Computed values

r2SCAN predicts that rhombohedral RuFe [No. 166] (remark: not the ground state) has a net magnetic moment μ of 1.4 μB per atom.

PBEsol predicts that trigonal SrCaSb4O12 [No. 162] has a m_e* of 0.40 m0.